* Ca₃RhSn₃ (space group C2/m, No. 12), neutral vacant Sn site, tin chemical potential at its upper limit: DFT-r2SCAN formation energy 1.68 eV
* Tl2Pt5S6 (space group P21/c), neutral S vacancy, S-rich: DFT-r2SCAN formation energy 2.88 eV
* Ga₈SnGeSb₄Te₂ (space group P4̄2m, No. 111), neutral vacant Ga site, gallium chemical potential at its upper limit: r2SCAN+rVV10 formation energy 1.67 eV
* Ba₃CaNb₂O₉ (space group P3̄m1, No. 164), neutral vacant O site, oxygen chemical potential at its upper limit: DFT-r2SCAN formation energy 6.33 eV